DFT results

Pt4Ni4Ge3Si5 (Pm), Fe substituting for Ni (next to 4 Pt and 6 Si), 1 in 8; GGA-PBEsol; substitution energy -0.1 eV
ordered Cd$_{0.5}$Zn$_{0.5}$Se$_{0.5}$Te$_{0.5}$ (#160), Ga-for-Zn substitution, 1 in 7; r²SCAN (remark: doubtful: it includes the strain energy of another functional's geometry); substitution energy 1.0 eV
ScGe$_{2}$SbTe$_{5}$ (#156), Mg-for-Sb substitution, 1 in 4; MACE-MPA-0 (machine-learned potential) (remark: doubtful: it includes the strain energy of another functional's geometry); substitution energy -1.4 eV
Ga4AlSb5 (Cm), P substituting for Sb (site 1 of 5), 1 in 15; SCAN (remark: doubtful: it includes the strain energy of another functional's geometry); substitution energy -0.4 eV
ordered AlP$_{0.6}$As$_{0.4}$ (#160), Sb-for-As substitution (site 1 of 2), 1 in 6; revPBE+D3(BJ) (remark: doubtful: it includes the strain energy of another functional's geometry); substitution energy 1.1 eV
SbNbS$_{4}$ (#187), I-for-S substitution (next to 3 Sb), 1 in 16; PBE+D3(BJ); substitution energy -0.6 eV
ordered GaP$_{0.2}$As$_{0.8}$ (#8), Si-for-As substitution (site 1 of 4), 1 in 20; PET-OMat-S (machine-learned potential); substitution energy 1.0 eV
Li$_{2}$RhGa (#216), Ir-for-Rh substitution, 1 in 8; GGA-PBEsol (remark: doubtful); substitution energy 0.3 eV